At the MACE-MPA-0 (machine-learned potential) level, V7Pd9 (space group I4/mmm) shows a formation energy from the elements of -0.20 eV atom⁻¹.
According to r²SCAN, In$_6$AlN$_3$As$_4$ (space group R3m, #160) has a calculated density of 7.139 g/cm3, an average nearest-neighbour interatomic distance of 2.547 angstrom, a unit-cell parameter a of 3.575 angstrom, a lattice parameter c of 66.67 angstrom and a mean distance between the nitrogen site and the 6 closest atoms of 2.405 angstrom.
According to MGGAC, Sr$_2$Mo$_2$CP$_2$ (space group C2/m, #12) ((100) plane strained biaxially by -1%) has a DOS near E$_F$ (about ±0.2 eV) of 0.615 states/eV per atom.
At the LAK level, CoBiS3 (space group C2/m) (remark: doubtful) shows a directional harmonic mean hole mass ⟨1/m$_h$*⟩⁻¹ of 1.450 m_e.
According to mBEEF, CeIrAl$_4$Si$_2$ (space group P4/mmm, #123) (remark: doubtful) has a cell volume per atom of 17.6 Å^3/atom.
According to GGA-PBEsol, CsNa2PO4 (space group I-42m) has a formation energy from the elements of -2.23 eV atom⁻¹.
At the MACE-MPA-0 (machine-learned potential) level, TiCo$_6$Ge$_6$ (space group P6/mmm, #191) (ε_[11$\bar{2}$0] = -3%, uniaxial) shows a strain-induced change in total energy of 9.138 meV per atom and an axial stress under uniaxial loading (tensile positive) of -7.499 GPa.
According to GGA-PBEsol, CaC$_2$ (space group I4/mmm, #139) ((110) plane strained biaxially by -1.2%) has a directional harmonic mean hole mass ⟨1/m$_h$*⟩⁻¹ of 2.132 m_e, a strain-induced change in total energy of 2.919 meV per atom and an average in-plane stress (σ$_{xx}$ + σ$_{yy}$)/2 (tensile > 0) of -2.476 GPa.